Computed values

When V_O near the a-Al2O3/a-InGaZnO4 interface (1.2 Å into the amorphous Al2O3 from interface 1, at a site bonded to 2 Al + 1 Ga) is calculated with DFT-HSE06 (remark: one site in one model; shallow levels aren't counted; includes a wider rearrangement of the stack; a lower structure may be missing), the only stable charge state within the gap of amorphous InGaZnO4 is 2 e.